Computed values

PBEsol on HSE06 geometries predicts that C on Si's site next to a vacancy of Si in diamond cubic Si [Fd-3m] (charge -1, spin 1/2, about Cs symmetry, nucleus: Si with 4 Si at 2.35 to 2.36 Å, 5.88 Å from the atom with the most spin) has a net spin within the atom's Voronoi cell of 0.016 electrons.